Computed values

Formula & Space group & System & Theory & Result \\
\hline
Bi$_{3}$Pr$_{4}$ & I-43d, no. 220 & - & r2SCAN+rVV10 & mean linear thermal expansion at 300 K in the full quasi-harmonic approximation by r2SCAN 12.2 10⁻⁶/K; share of the positive part of the expansion at 300 K that modes with a negative Grüneisen parameter cancel, by r2SCAN with dispersion forces 0.00 %; thermal pressure coefficient with every mode excited by r2SCAN with dispersion forces 1.89 MPa/K \\
wurtz-stannite MgCu$_{2}$SiSe$_{4}$ & - & temperature: 600, carriers: holes, doping: 19 & r2SCAN's bands with HSE06's correction to the gap (with spin-orbit coupling) & calculated band gap with spin-orbit coupling 2.10 eV \\
nickel germanate & Fd-3m, no. 227 & temperature: 300, grain: 50, mass of: O, mass: 4.0 & Boltzmann equation in r2SCAN+U, with O's mass set to 4 & mean width of the phonons, as a share of their frequency, at 300 K by the Boltzmann equation in r2SCAN+U, with one element's mass changed 0.45 %; share of the lattice thermal conductivity that is tunnelling between modes at 300 K by the Boltzmann equation in r2SCAN+U, with one element's mass changed 0.71 %; share of the heat-carrying phonons' scattering that is by four-phonon collisions at 300 K by the Boltzmann equation in r2SCAN+U, with one element's mass changed 3.5 %; free path beyond which half of the heat is carried at 300 K by the Boltzmann equation in r2SCAN+U, with one element's mass changed 222.8 nm \\
InSiS3 & R-3 & temperature: 300 & HSE06+D3 & lattice thermal conductivity along c at 300 K by the Boltzmann equation in HSE06 2.74 W/(m K) \\
LaCa$_{2}$NaF$_{8}$ & I4/mmm, no. 139 & - & DFT-r2SCAN & lattice thermal conductivity along a at 300 K by the Boltzmann equation in r2SCAN 3.35 W/(m K); lattice thermal conductivity along b at 300 K by the Boltzmann equation in r2SCAN 3.35 W/(m K); lattice thermal conductivity along c at 300 K by the Boltzmann equation in r2SCAN 3.24 W/(m K); free path beyond which half of the heat is carried at 300 K by the Boltzmann equation in r2SCAN 13.6 nm; mean lattice thermal conductivity with one isotope of each element at 300 K by the Boltzmann equation in r2SCAN 3.32 W/(m K); share of the heat-carrying phonons' scattering that is by four-phonon collisions at 300 K by the Boltzmann equation in r2SCAN 12.0 % \\
gadolinium titanium tantalate & P312, no. 149 & - & Boltzmann equation in r2SCAN & share of the lattice thermal conductivity that is tunnelling between modes at 300 K by the Boltzmann equation in r2SCAN 12.00 %; mean width of the phonons, as a share of their frequency, at 300 K by the Boltzmann equation in r2SCAN 4.58 % \\
Gd2MoO6 & C2/c & - & Meep, on r2SCAN+U with the gap of HSE06 & wire-grid extinction ratio at 365 nm 0.1 dB; wire-grid transmittance at 365 nm 96 % \\
TaNaB$_{4}$ & P6/mmm, no. 191 & - & DFT-r2SCAN & net moment 0.00 μB/atom \\
ScTeS & Cmcm, no. 63 & - & DFT-HSE06 & calculated band gap 0.00 eV \\
V$_{2}$CuTe$_{4}$(10-1) surface & Pm, no. 6 & - & DFT-r2SCAN & surface energy 0.35 J/m2 \\
NiZnSi$_{2}$O$_{6}$ & C2/c, no. 15 & - & r2SCAN+U & free path beyond which half of the heat is carried at 300 K by the Boltzmann equation in r2SCAN+U 41.5 nm; share of the heat-carrying phonons' scattering that is by four-phonon collisions at 300 K by the Boltzmann equation in r2SCAN+U 7.5 %; share of the lattice thermal conductivity in r2SCAN+U at 300 K that is left in grains of 50 nm 56.2 % \\
PbSc$_{3}$S & Cmcm, no. 63 & - & DFT-PBEsol & phonon-limited resistivity at 300 K 67.5 μΩ cm \\